crystal, space group, functional, remark, result
VS2H, R3m, r2SCAN+rVV10, -, median photon energy hν for optical transitions 3.806 eV
AlAsGaSb, P1, r2SCAN0, doubtful, median photon energy hν for optical transitions 5.149 eV
GaGeS3, P-31m, r2SCAN+D3(BJ), -, median photon energy hν for optical transitions 5.524 eV
Mg4Se3Te, Pm-3m, M06-SX, -, median photon energy hν for optical transitions 6.447 eV
S11SeTa4, Pm, MVS, -, median photon energy hν for optical transitions 3.775 eV
CaAgAuSiS4, C2, HSE06, -, median photon energy hν for optical transitions 6.642 eV
CdMgS2SeZn, Cc, SCAN0, -, median photon energy hν for optical transitions 8.163 eV
SSeSn2, Pm, r2SCAN+rVV10, -, median photon energy hν for optical transitions 2.708 eV; alloy formation enthalpy from the Cmcm parent compounds SnSe and SnS 4.235 meV per atom
Se2O, C2, HSE06, -, median photon energy hν for optical transitions 4.455 eV
SeTe7Zn8, Pmm2, TASK, -, median photon energy hν for optical transitions 5.877 eV
AlBaHSi, P3m1, PBEsol, -, median photon energy hν for optical transitions 2.595 eV
Mg2SeTe, P4/mmm, r²SCAN, -, median photon energy hν for optical transitions 5.501 eV; alloy formation enthalpy from the Fm-3m parent compounds MgSe and MgTe 58.31 meV per atom